We ran DFT (r2SCAN) on GaIn2As2Sb (space group Imm2, no. 44) and found that its a-axis lattice constant is 4.330 Å, its lattice parameter b is 12.91 Å, its length of lattice vector c is 6.130 Å, its crystallographic density Dx is 5.535 g/cm3 and its average distance from each atom to its closest neighbor is 2.556 Å.

We ran DFT (r2SCAN) on MoW7 (space group C2/m, no. 12) (+2.4% biaxial strain parallel to (001)) and found that its a-axis lattice constant is 5.614 Å, its lattice parameter b is 9.172 Å, its length of lattice vector c is 5.408 Å, its crystallographic density Dx is 17.57 g/cm3, its average distance from each atom to its closest neighbor is 2.703 Å and its minimum first-shell distance around W is 2.702 Å.

When wurtzite BeSe (space group P63mc, no. 186) is calculated with DFT (PBE), the a-axis lattice constant is 3.650 Å, the length of lattice vector c is 6.019 Å, the crystallographic density Dx is 4.206 g/cm3, the average distance from each atom to its closest neighbor is 2.240 Å and the min. NN distance for Be is 2.240 Å. As measured, BeSe (sphalerite, F-43m) has a density of 4.315 g/cm³.

When HfVCN (space group R3m, no. 160) (+2% [1-100] uniaxial strain) is calculated with DFT (PBEsol), the a-axis lattice constant is 3.119 Å, the length of lattice vector c is 14.86 Å, the crystallographic density Dx is 10.29 g/cm3, the average distance from each atom to its closest neighbor is 2.136 Å, the minimum first-shell distance around N is 2.144 Å and the largest N–ligand distance in the first coordination shell is 2.232 Å.